DFT results

Within HSE06 on r2SCAN geometries, an O atom (bonded to 3 In and 1 Zn at 2.01 to 2.23 Å) in amorphous In-Zn oxide (In:Zn = 1:2) (defect-free, quenched sample 5) (remark: such values missed their lab check; a learned potential made the glass) is found to have a ¹⁷O NMR quadrupolar coupling parameter C_Q of 2.30 MHz.
An O atom (bonded to 2 Ga and 1 Zn; 2.57 Å from the defect) at an O vacancy (charge +2; the missing O was bonded to 1 Ga and 3 Zn; nearest metals Zn at 2.2 Å, Ga at 2.2 Å, Zn at 2.2 Å, Zn at 2.6 Å and Ga at 3.2 Å) in amorphous In-Ga-Zn oxide (In:Ga:Zn = 2:1:3) was studied in DFT (r2SCAN) (remark: such values missed their lab check; a learned potential made the glass; includes a lasting rearrangement of the glass), where its ¹⁷O NMR quadrupolar coupling parameter C_Q equals 5.42 MHz and its asymmetry ηQ of the quadrupole coupling tensor equals 0.45.
Within HSE06 on r2SCAN geometries, an O atom (bonded to 2 Ga and 1 Zn; to 3 Ga without the defect; 2.54 Å from the defect) at an O vacancy (charge 0; the missing O was bonded to 2 In, 1 Ga and 1 Zn; nearest metals Zn at 1.4 Å, In at 1.8 Å, In at 2.3 Å, Ga at 2.7 Å and Ga at 3.8 Å) in amorphous InGaZnO_x (In/Ga/Zn molar ratio 2/3/1) (remark: such values missed their lab check; a learned potential made the glass; the sign means little, as η is near 1) is found to have a ¹⁷O NMR quadrupolar coupling parameter C_Q of 3.57 MHz.
Within HSE06 on r2SCAN geometries, an O atom (bonded to 1 In and 2 Ga; to 2 In and 2 Ga without the defect; 1.54 Å from the defect) at an O vacancy (charge +2; the missing O was bonded to 1 In and 2 Ga; nearest metals Ga at 1.9 Å, Ga at 2.1 Å, In at 2.1 Å, In at 3.3 Å and Ga at 3.5 Å) in amorphous InGaZnO_x (In/Ga/Zn molar ratio 3/2/1) (remark: such values missed their lab check; a learned potential made the glass; includes a lasting rearrangement of the glass) is found to have a ¹⁷O NMR quadrupolar coupling parameter C_Q of 4.96 MHz.
An O atom (bonded to 3 Ga; 3.37 Å from the defect) at interstitial H (charge -1; as H on metal; nearest metals Ga at 1.5 Å, Ga at 2.7 Å, Ga at 2.8 Å, Ga at 3.2 Å and Zn at 3.4 Å) in non-crystalline Ga-Zn oxide of metal composition Ga:Zn = 5:1 was studied in LAK on r2SCAN geometries (remark: such values missed their lab check; a learned potential made the glass; usually not the lowest form at this charge), where its ¹⁷O NMR quadrupolar coupling parameter C_Q equals 5.51 MHz.
Within DFT (r2SCAN), an O atom (bonded to 1 In and 2 Ga; 3.53 Å from the defect) at an O vacancy holding one H (charge +1; as H on metal; the missing O was bonded to 1 In and 2 Ga; nearest metals Ga at 1.9 Å, In at 2.2 Å, Ga at 2.3 Å, Ga at 3.1 Å and Ga at 3.7 Å) in non-crystalline In-Ga oxide of metal composition In:Ga = 1:2 (remark: such values missed their lab check; a learned potential made the glass) is found to have a ¹⁷O NMR quadrupolar coupling parameter C_Q of 5.69 MHz and an asymmetry ηQ of the quadrupole coupling tensor of 0.15.
Within LAK on r2SCAN geometries, an O atom (bonded to 3 Ga; 3.69 Å from the defect) at interstitial H (charge +1; as a hydroxyl; nearest metals Ga at 2.4 Å, Ga at 2.7 Å, Ga at 3.1 Å, Ga at 3.3 Å and Ga at 3.3 Å) in Ga2O3 (amorphous) (remark: such values missed their lab check; a learned potential made the glass) is found to have a ¹⁷O NMR quadrupolar coupling parameter C_Q of 4.43 MHz.
An O atom (bonded to 2 In and 1 Zn at 2.01 to 2.08 Å) in amorphous InGaZnO_x (In/Ga/Zn molar ratio 3/1/1) (defect-free, melt-quenched sample 5) was studied in HSE06 on r2SCAN geometries (remark: such values missed their lab check; a learned potential made the glass), where its ¹⁷O NMR quadrupolar coupling parameter C_Q equals 6.42 MHz.
Within DFT (r2SCAN), an O atom (bonded to 3 Ga at 1.87 to 1.99 Å) in amorphous InGaZnO_x (In/Ga/Zn molar ratio 1/4/1) (defect-free, melt-quenched sample 3) (remark: such values missed their lab check; a learned potential made the glass) is found to have a ¹⁷O NMR quadrupolar coupling parameter C_Q of 6.14 MHz and an asymmetry ηQ of the quadrupole coupling tensor of 0.27.
Within HSE06 on r2SCAN geometries, an O atom (bonded to 2 In and 1 Ga; 3.44 Å from the defect) at an O vacancy holding one H (charge -1; as H on metal; the missing O was bonded to 1 In and 2 Ga; nearest metals Ga at 1.7 Å, In at 1.8 Å, Ga at 2.2 Å, Ga at 3.2 Å and Ga at 3.3 Å) in amorphous In-Ga oxide (In:Ga = 1:5) (remark: such values missed their lab check; a learned potential made the glass; metals trap two of the electrons, and in HSE06 such forms are almost never as stable as charge +1; the sign means little, as η is near 1) is found to have a ¹⁷O NMR quadrupolar coupling parameter C_Q of 4.22 MHz.
Within DFT (r2SCAN), an O atom (bonded to 3 In and 1 Zn; 3.53 Å from the defect) at an O vacancy holding two H (charge 0; as two H on metals; the missing O was bonded to 1 In, 1 Ga and 1 Zn; nearest metals Ga at 1.7 Å, Zn at 2.0 Å, In at 2.6 Å, Zn at 3.0 Å and In at 3.6 Å) in low-density amorphous structure of InGaZnO4 at 5.24 grams per cubic centimetre (remark: such values missed their lab check; a learned potential made the glass; includes a lasting rearrangement of the glass) is found to have a ¹⁷O NMR quadrupolar coupling parameter C_Q of -2.40 MHz and an asymmetry ηQ of the quadrupole coupling tensor of 0.79.
An O atom (bonded to 2 In and 2 Ga; 2.39 Å from the defect) at an O vacancy with one H 3.5 Å away (charge -1; as H on metal; the missing O was bonded to 1 In and 2 Ga; the metals nearest to the vacant site are In at 1.5 Å, Ga at 1.7 Å, In at 2.6 Å, Ga at 2.9 Å and Ga at 3.2 Å) in amorphous InGaZnO_x (In/Ga/Zn molar ratio 1/2/1) was studied in LAK on r2SCAN geometries (remark: such values missed their lab check; a learned potential made the glass; metals trap two of the electrons, and in HSE06 such forms are almost never as stable as charge +1), where its ¹⁷O NMR quadrupolar coupling parameter C_Q equals 2.80 MHz.
An O atom (bonded to 1 In and 3 Zn; 3.01 Å from the defect) at interstitial H (charge -1; as H on metal; nearest metals Zn at 1.6 Å, Zn at 1.7 Å, In at 2.9 Å, In at 2.9 Å and Zn at 3.0 Å) in amorphous InGaZnO_x (In/Ga/Zn molar ratio 1/1/4) was studied in LAK on r2SCAN geometries (remark: such values missed their lab check; a learned potential made the glass; usually not the lowest form at this charge), where its ¹⁷O NMR quadrupolar coupling parameter C_Q equals -1.94 MHz.
An O atom (bonded to 3 Ga; 2.65 Å from the defect) at an O vacancy (charge 0; the missing O was bonded to 2 Ga and 1 Zn; nearest metals Zn at 1.6 Å, Ga at 1.7 Å, Ga at 2.4 Å, Ga at 3.1 Å and Ga at 3.2 Å) in amorphous Ga-Zn oxide (Ga:Zn = 2:1) was studied in HSE06 on r2SCAN geometries (remark: such values missed their lab check; a learned potential made the glass), where its ¹⁷O NMR quadrupolar coupling parameter C_Q equals 7.00 MHz.
Within DFT (r2SCAN), an O atom (bonded to 1 In and 3 Zn; 2.98 Å from the defect) at an O vacancy with one H 2.3 Å away (charge -1; as H on metal; the missing O was bonded to 1 Ga and 3 Zn; the metals nearest to the vacant site are Ga at 1.5 Å, Zn at 1.7 Å, Zn at 1.7 Å, Zn at 2.6 Å and In at 3.4 Å) in amorphous InGaZnO_x (In/Ga/Zn molar ratio 1/3/6) (remark: such values missed their lab check; a learned potential made the glass; metals trap two of the electrons, and in HSE06 such forms are almost never as stable as charge +1) is found to have a ¹⁷O NMR quadrupolar coupling parameter C_Q of 1.26 MHz and an asymmetry ηQ of the quadrupole coupling tensor of 0.65.
An O atom (bonded to 4 In at 2.10 to 2.25 Å) in non-crystalline In-Ga oxide of metal composition In:Ga = 3:1 (defect-free, melt-quenched sample 5) was studied in DFT (r2SCAN) (remark: such values missed their lab check; a learned potential made the glass), where its ¹⁷O NMR quadrupolar coupling parameter C_Q equals -2.26 MHz and its asymmetry ηQ of the quadrupole coupling tensor equals 0.74.